Simulation summary

| Formula | Theory | Hf-N distance in the transition state (breaking bond) [Å] | Magnitude of the transition state's imaginary frequency (rigid slab) [cm-1] | Net Bader charge on the adsorbate in the transition state [e] | Zero-point correction to the forward barrier [eV] |
|---|---|---|---|---|---|
| Hf(NH2)F3(a) → HfF3(a) + NH2(a), HfN(100), Hf/N termination | rev-vdW-DF2 | 3.46 | 167 | -1.09 | -0.02 |